Calculated properties

transition-state theory on r2SCAN+rVV10 run on isolated Zr adatom on Au(100) (remark: this method missed its lab check on barriers; the adatom is metastable, as it's lower once it enters or rearranges the surface; the prefactor is assumed, and may be tenfold off; only a scale, as the barrier is under 3 kT) finished: site-exchange rate per path with a top-layer atom, 25 °C = 7.1e+11 s⁻¹, site-exchange rate per path with a top-layer atom, 100 °C = 1e+12 s⁻¹, site-exchange rate per path with a top-layer atom, 250 °C = 1.5e+12 s⁻¹, site-exchange rate per path with a top-layer atom, 400 °C = 1.9e+12 s⁻¹
r²SCAN run on cubic BN (F-43m) doped with O on 3.12% of the N sites (2.7×10²¹ cm⁻³), periodic array of neutral dopants, at the undoped r2SCAN lattice, no spin-orbit coupling (remark: not checked against measurements) finished: dopant-induced shift of the lowest CBM sublevel = -0.619 eV, lowest-sublevel spectral weight of the split conduction band minimum (CBM) = 31 %, energy of the second-lowest split conduction-band-edge level in the doped crystal relative to the undoped edge = 0.088 eV, spectral weight of the second-lowest CBM-derived level = 67 %